Simulation summary

Compound & Symmetry & Case & Functional & Result \\
\hline
CaSn(BO3)2 & R-3 & (01-12) surface, ending in half a plane of O over B, O, half a plane of O and CaSn & DFT-r2SCAN & outward relaxation of surface O atoms relative to the slab center -1.86 angstrom \\
Cu1 Ga1 Rh2(111) surface & Fm-3m, No. 225 & terminated by half a layer of Ga over Rh & DFT-r2SCAN & outward relaxation of surface Ga atoms relative to the slab center -0.24 angstrom \\
TaVB3 & Cmcm & (010) surface, ending in V over B & DFT-r2SCAN & outward relaxation of surface V atoms relative to the slab center -0.07 angstrom \\
Ba5 P4(001) surface & Pnma, No. 62 & terminated by 2 Ba over 2 Ba and P & r2SCAN+rVV10 & outward relaxation of surface Ba atoms relative to the slab center -0.25 angstrom \\
O6 Ta1 Ti2(110) surface & P4_2nm, No. 102 & terminated by 3 O over Ti4Ta2O6 & r2SCAN+U & outward relaxation of surface O atoms relative to the slab center -0.05 angstrom \\
Rh3 Y4 Zn1(011) surface & Pmmm, No. 47 & terminated by half a layer of YZn over YRh & DFT-r2SCAN & outward relaxation of surface Zn atoms relative to the slab center 0.25 angstrom; outward relaxation of surface Y atoms relative to the slab center -0.39 angstrom \\
Cl2 O3 Si1 Sr2(110) surface & I4/m, No. 87 & terminated by half a layer of Cl over 2 O & DFT-r2SCAN & outward relaxation of surface Cl atoms relative to the slab center 0.09 angstrom \\
S3 Ti2(0001) surface & R-3, No. 148 & terminated by half a layer of Ti over 3 S & DFT-r2SCAN & outward relaxation of surface Ti atoms relative to the slab center -0.45 angstrom \\
B1 Ni4 Pr1(10-11) surface & P6/mmm, No. 191 & terminated by half a layer of Pr over Ni & DFT-r2SCAN & outward relaxation of surface Pr atoms relative to the slab center 0.10 angstrom \\
La2ZnIrO6 & P21/c & (11-3) surface, ending in O over 3 O & DFT-r2SCAN & outward relaxation of surface O atoms relative to the slab center -0.34 angstrom \\
Bi3 P1 S3(001) surface & P2_1/m, No. 11 & terminated by Bi over 2 S & r2SCAN+rVV10 & outward relaxation of surface Bi atoms relative to the slab center -0.14 angstrom \\
SrLaCu2Si2 & P-3m1 & (01-12) surface, ending in Cu over Si & DFT-r2SCAN & outward relaxation of surface Cu atoms relative to the slab center -0.22 angstrom \\
Ba6 Ga2 O1(001) surface & P2_1/c, No. 14 & terminated by half a layer of O over 2 Ba & DFT-r2SCAN & outward relaxation of surface O atoms relative to the slab center -0.58 angstrom \\
Ba3 O9 Ru2(11-20) surface & R-3c, No. 167 & terminated by Ba3O2 over O & DFT-r2SCAN & outward relaxation of surface O atoms relative to the slab center -0.01 angstrom; outward relaxation of surface Ba atoms relative to the slab center -0.27 angstrom \\
BeBr2 & Ibam & (010) surface, ending in Br over Be & r2SCAN+rVV10 & outward relaxation of surface Br atoms relative to the slab center 0.02 angstrom \\
vacancy-ordered double perovskite Cs2TeBr6(111) surface & Fm-3m, No. 225 & terminated by CsBr3 over Te & r2SCAN+rVV10 & outward relaxation of surface Br atoms relative to the slab center 0.01 angstrom; outward relaxation of surface Cs atoms relative to the slab center -0.18 angstrom \\